First-principles data

[WC] BaLa2O2(101) slab in I4/mmm, 12.2-Å-thick slab: surface energy = 0.7 J/m2
[PBEsol+D3] Ba5BiSbO2 in Cm: energy of formation = -1.9 eV/atom
[r2SCAN+rVV10+SOC] Ga8TeSe5S2 in P3m1, neutral native selenium interstitial, supercell size: 48 atoms, reference: pure elements (remark: doubtful: it includes the strain energy of another functional's geometry): defect formation energy = 0.7 eV
[r2SCAN+rVV10] Nb2Mo2S3Se5 in Cm: density of states within about 0.4 eV of the Fermi level = 0.328 states/eV per atom
[HSE] Zr6IrCu5 in Cmmm, (010) surface, 13.6 Å film: work function = 3.7 eV
[GW (G₀W₀@HSE06)] ZnMg3S4 in Fmm2: calculated band gap = 5.0 eV
[r²SCAN] K2PdF4(110) slab in C2/m, 5.0-Å-thick slab: ionization energy = 4.7 eV
[PBEsol+D3(BJ)] GaAlBAs3 in Imm2, neutral arsenic vacancy (next to 2 Al and 2 Ga), supercell size: 54 atoms, reference: pure elements (remark: doubtful: it includes the strain energy of another functional's geometry): defect formation energy = 2.2 eV
[rVV10] Mo2STe3 in C2/m, 2D form, 3-layer-thick film: cleavage energy = 0.5 J/m2
[MEAM (force field)] MnCo4 in I4/m, (110) surface, 3.9 Å film: surface energy = 1.9 J/m2
[OFR2] Ti2VO6 in P42/mnm, neutral titanium on the vanadium site, 36-atom supercell: calculated widest gap near the Fermi level = 1.167 eV, calculated gap between filled and empty levels = 0.000 eV
[r2SCAN+D3(BJ)] MgZnSiO4 in C2/m, neutral silicon vacancy, supercell size: 28 atoms, reference: pure elements: defect formation energy = 13.7 eV